| compound | space group | functional | result |
|---|---|---|---|
| Ca4CdTe5 | I4/mmm | PET-OMAD-S (machine-learned potential) | elastic constant C44 16.16 GPa; Poisson's ratio (Hill average) 0.252; longitudinal speed of sound in a polycrystal 3.759 km/s; transverse speed of sound in a polycrystal 2.163 km/s; elastic Debye temperature 229.2 K |
| NiPtHfSi$_2$ | I$\bar{4}$m2, no. 119 | PET-OMat-S (machine-learned potential) | elastic constant C44 66.30 GPa; Poisson's ratio (Hill average) 0.348 |
| Ta$_2$GeC | R3m, no. 160 | PET-OMat-S (machine-learned potential) | elastic constant C44 149.8 GPa; Poisson's ratio (Hill average) 0.270; longitudinal speed of sound in a polycrystal 5.291 km/s; transverse speed of sound in a polycrystal 2.969 km/s; elastic Debye temperature 406.0 K |
| HgCaBr$_2$ | R$\bar{3}$m, no. 166 | PET-OMat-S (machine-learned potential) | elastic constant C44 0.61 GPa; Poisson's ratio (Hill average) 0.258; longitudinal speed of sound in a polycrystal 1.460 km/s; transverse speed of sound in a polycrystal 0.834 km/s; elastic Debye temperature 79.61 K |
| MgSr2Zn | Fm-3m | PBEsol | elastic constant C44 19.88 GPa; Drude plasma energy (mean over directions) 3.909 eV; resistivity times mean free path, ρλ (mean over directions) 17.76 10⁻¹⁶ Ω m²; Poisson's ratio (Hill average) 0.242; longitudinal speed of sound in a polycrystal 3.506 km/s; transverse speed of sound in a polycrystal 2.046 km/s |
| Cs4TlF5 | I4 | PET-MAD-S 1.6 (machine-learned potential) | elastic constant C44 6.52 GPa; Poisson's ratio (Hill average) 0.313; longitudinal speed of sound in a polycrystal 2.619 km/s; transverse speed of sound in a polycrystal 1.367 km/s; elastic Debye temperature 153.7 K |
| Li$_3$NaSe$_2$ | P$\bar{4}$m2, no. 115 | MACE-MPA-0 (machine-learned potential) | elastic constant C44 16.24 GPa; Poisson's ratio (Hill average) 0.247; longitudinal speed of sound in a polycrystal 4.562 km/s; transverse speed of sound in a polycrystal 2.644 km/s; elastic Debye temperature 318.6 K |
| HgZn3S2Se2 | P3m1 | PET-OMAD-S (machine-learned potential) | elastic constant C44 21.26 GPa; Poisson's ratio (Hill average) 0.329; longitudinal speed of sound in a polycrystal 4.090 km/s; transverse speed of sound in a polycrystal 2.064 km/s; elastic Debye temperature 245.0 K |
| InRh$_2$Ba | R$\bar{3}$m, no. 166 | PET-OMAD-S (machine-learned potential) | elastic constant C44 13.72 GPa; Poisson's ratio (Hill average) 0.308; longitudinal speed of sound in a polycrystal 3.698 km/s; transverse speed of sound in a polycrystal 1.946 km/s; elastic Debye temperature 221.2 K |
| Ni$_2$ScP$_2$ | I4/mmm, no. 139 | PET-OMat-S (machine-learned potential) | elastic constant C44 72.81 GPa; Poisson's ratio (Hill average) 0.315; longitudinal speed of sound in a polycrystal 6.578 km/s; transverse speed of sound in a polycrystal 3.422 km/s; elastic Debye temperature 483.8 K |
| Hg$_7$Se$_5$Te$_2$ | R3m, no. 160 | PET-OMat-S+D3(BJ) (machine-learned potential) | elastic constant C44 10.88 GPa; Poisson's ratio (Hill average) 0.369; longitudinal speed of sound in a polycrystal 2.786 km/s; transverse speed of sound in a polycrystal 1.269 km/s; elastic Debye temperature 135.4 K |
| Ga$_7$InSb$_8$ | R3m, no. 160 | PBEsol | elastic constant C44 25.67 GPa; Poisson's ratio (Hill average) 0.262; Vickers hardness (empirical estimate) 4.266 GPa; longitudinal speed of sound in a polycrystal 3.957 km/s; transverse speed of sound in a polycrystal 2.248 km/s; elastic Debye temperature 241.4 K |
| Ti2Ni2GeSi | P4mm | MACE-MPA-0 (machine-learned potential) | elastic constant C44 70.41 GPa; Poisson's ratio (Hill average) 0.315; longitudinal speed of sound in a polycrystal 6.232 km/s; transverse speed of sound in a polycrystal 3.240 km/s; elastic Debye temperature 449.9 K |
| LaCaNi4In2 | P-6m2 | PET-OMat-S (machine-learned potential) | elastic constant C44 21.29 GPa; Poisson's ratio (Hill average) 0.307; longitudinal speed of sound in a polycrystal 3.807 km/s; transverse speed of sound in a polycrystal 2.008 km/s; elastic Debye temperature 246.7 K |
| CuZnV$_2$ | P4mm, no. 99 | PET-MAD-S 1.6 (machine-learned potential) | elastic constant C44 74.38 GPa; Poisson's ratio (Hill average) 0.328 |
| CsRbLiInH6 | P3m1 | PET-OMat-S (machine-learned potential) | elastic constant C44 4.98 GPa; Poisson's ratio (Hill average) 0.255; longitudinal speed of sound in a polycrystal 2.857 km/s; transverse speed of sound in a polycrystal 1.638 km/s; elastic Debye temperature 208.5 K |
| YIr2GeP | I4mm | PET-OMat-S (machine-learned potential) | elastic constant C44 55.18 GPa; Poisson's ratio (Hill average) 0.299; longitudinal speed of sound in a polycrystal 4.732 km/s; transverse speed of sound in a polycrystal 2.534 km/s; elastic Debye temperature 328.5 K |
| InCoPdSc | F$\bar{4}$3m, no. 216 | HSE06 | elastic constant C44 81.16 GPa; largest spin moment on one atom 1.847 μB; Poisson's ratio (Hill average) 0.274; longitudinal speed of sound in a polycrystal 4.899 km/s; transverse speed of sound in a polycrystal 2.734 km/s; elastic Debye temperature 352.9 K |
| Ti2Ag2InGa | P-6m2 | PET-OMAD-S (machine-learned potential) | elastic constant C44 37.25 GPa; Poisson's ratio (Hill average) 0.317; longitudinal speed of sound in a polycrystal 4.559 km/s; transverse speed of sound in a polycrystal 2.359 km/s; elastic Debye temperature 305.6 K |
| Pt$_3$PdNi$_4$ | I4/mmm, no. 139 | EAM (force field) | elastic constant C44 88.29 GPa; Poisson's ratio (Hill average) 0.376; longitudinal speed of sound in a polycrystal 4.333 km/s; transverse speed of sound in a polycrystal 1.934 km/s; elastic Debye temperature 278.7 K |
| Mo$_3$Ta$_2$ | R$\bar{3}$m, no. 166 | PET-OMat-S (machine-learned potential) | elastic constant C44 103.7 GPa; Poisson's ratio (Hill average) 0.330; longitudinal speed of sound in a polycrystal 5.186 km/s; transverse speed of sound in a polycrystal 2.615 km/s; elastic Debye temperature 341.8 K |
| BaSr2Y | P4/mmm | MACE-MPA-0 (machine-learned potential) | elastic constant C44 13.12 GPa; Poisson's ratio (Hill average) 0.321; longitudinal speed of sound in a polycrystal 2.763 km/s; transverse speed of sound in a polycrystal 1.420 km/s; elastic Debye temperature 129.2 K |
| In$_7$As$_3$Sb$_4$ | R3m, no. 160 | PET-MAD-S 1.6+D3(BJ) (machine-learned potential) | elastic constant C44 19.83 GPa; Poisson's ratio (Hill average) 0.304; Vickers hardness (empirical estimate) 3.364 GPa; longitudinal speed of sound in a polycrystal 3.725 km/s; transverse speed of sound in a polycrystal 1.977 km/s; elastic Debye temperature 208.2 K |
| MgGa$_2$ZnBa | I$\bar{4}$m2, no. 119 | SevenNet-0 (machine-learned potential) | elastic constant C44 12.93 GPa; Poisson's ratio (Hill average) 0.365; longitudinal speed of sound in a polycrystal 3.149 km/s; transverse speed of sound in a polycrystal 1.451 km/s; elastic Debye temperature 167.9 K |